Simulation summary

Formula	System	Functional	Result
third transition state in the aqueous cleavage of the Ge-O bond of Ge(OH)3-OSiH3 (a cluster model of SiGe's oxide) by OH⁻	4 further explicit waters, etchant at 1 mol/L, associative path; at this point: Ge-O breaks	ωB97M-V/SMD//B3LYP-D4	Ge-O Wiberg bond order (bond to the leaving group) 0.14; intrinsic atomic orbital charge on the central Ge 1.74 e; intrinsic atomic orbital charge on the leaving O -1.05 e
the first transition state in the aqueous cleavage of the Ge-O bond of Ge(OH)3-OGe(OH)3 (a cluster model of GeO2) by F⁻	1 further explicit water, etchant at 1 mol/L, associative path; at this point: Ge-F forms	ωB97M-V/SMD//B3LYP-D4	Ge-O Wiberg bond order (bond to the leaving group) 0.73; intrinsic atomic orbital charge on the central Ge 1.76 e; intrinsic atomic orbital charge on the leaving O -0.94 e; Ge-F Wiberg bond order (forming bond) 0.14
third saddle point along the aqueous acidic hydrolysis path of the Ge-O bond of Ge(OGeH3)(OH)2-OGeH3 (cluster model for GeO2) with H3O⁺	3 further explicit waters, etchant at 1 mol/L, associative path; at this point: Ge-O breaks	ωB97M-V/SMD//B3LYP-D4	Ge-O Wiberg bond order (bond to the leaving group) 0.20; intrinsic atomic orbital charge on the central Ge 1.74 e; intrinsic atomic orbital charge on the leaving O -0.81 e
the intermediate in the aqueous cleavage of the Ge-O bond of Ge(OH)3-OGe(OH)3 (a cluster model of GeO2) by H3PO4	no further explicit waters, etchant at 1 mol/L, associative path; at this point: adduct	ωB97M-V/SMD//B3LYP-D4	Ge-O Wiberg bond order (bond to the leaving group) 0.32; intrinsic atomic orbital charge on the central Ge 1.76 e; intrinsic atomic orbital charge on the leaving O -0.78 e
second activated complex formed when an aqueous HF2⁻ ion cleaves the germanium–oxygen bond of the SiGe model compound GeH(SiH3)2-OH	3 further explicit waters, etchant at 1 mol/L, associative path; at this point: 2 H transfers	ωB97M-V/SMD//B3LYP-D4	Ge-O Wiberg bond order (bond to the leaving group) 0.45; intrinsic atomic orbital charge on the central Ge 0.49 e; intrinsic atomic orbital charge on the leaving O -0.81 e